Computed values

Calculations on InAu₂Ag₄ in #12 with DFT (r2SCAN) yield a ρλ product along the least favorable axis of 18.4 ×10⁻¹⁶ Ω m².
Calculations on In₂Cu₃La in #65 with DFT (r2SCAN) yield a ρλ product along the least favorable axis of 16.8 ×10⁻¹⁶ Ω m².
Calculations on Ba2Ag5Zn4 in C2/m with DFT (r2SCAN) yield a ρλ product along the least favorable axis of 34.5 ×10⁻¹⁶ Ω m².
Calculations on AlPtTa₂ in #71 with DFT (r2SCAN) yield a ρλ product along the least favorable axis of 21.1 ×10⁻¹⁶ Ω m².
With DFT (r2SCAN), we obtain for AlMgLa in #186 a ρλ product along the least favorable axis of 182 ×10⁻¹⁶ Ω m².
With DFT (r2SCAN), we obtain for Ga₂Ir₂Sc in #127 a ρλ product along the least favorable axis of 14.3 ×10⁻¹⁶ Ω m² and a transport spin polarization of 2 %.
With DFT (r2SCAN), we obtain for Cu₄Pd₁₅Mg in #123 a ρλ product along the least favorable axis of 9.03 ×10⁻¹⁶ Ω m².
With DFT (r2SCAN), we obtain for 3R-Ni₇Y₂ a ρλ product along the least favorable axis of 22.8 ×10⁻¹⁶ Ω m² and a transport spin polarization of 15 %.
With DFT (r2SCAN), we obtain for La4Ni2GaGe4 in C2/m a ρλ product along the least favorable axis of 44.3 ×10⁻¹⁶ Ω m².
Calculations on VRh6Pt5 in Cmmm with DFT (r2SCAN) yield a ρλ product along the least favorable axis of 8.48 ×10⁻¹⁶ Ω m².
Calculations on Au₆BaSi₂ in #123 with DFT (r2SCAN) yield a ρλ product along the least favorable axis of 25.1 ×10⁻¹⁶ Ω m².
With r2SCAN+rVV10, we obtain for SnBiSe in #160 a ρλ product along the least favorable axis of 188 ×10⁻¹⁶ Ω m².
Calculations on YFeRuP2 in I-4m2 with DFT (r2SCAN) yield a ρλ product along the least favorable axis of 20.5 ×10⁻¹⁶ Ω m².
With DFT (r2SCAN), we obtain for Al₃Ce₂Ge₄ in #64 a ρλ product along the least favorable axis of 55.4 ×10⁻¹⁶ Ω m² and a transport spin polarization of -24 %.
Calculations on Pd₃NiZrHf₂As₄ in #6 with DFT (r2SCAN) yield a ρλ product along the least favorable axis of 298 ×10⁻¹⁶ Ω m².
With DFT (r2SCAN), we obtain for BiPd₃P in #74 a ρλ product along the least favorable axis of 19.7 ×10⁻¹⁶ Ω m².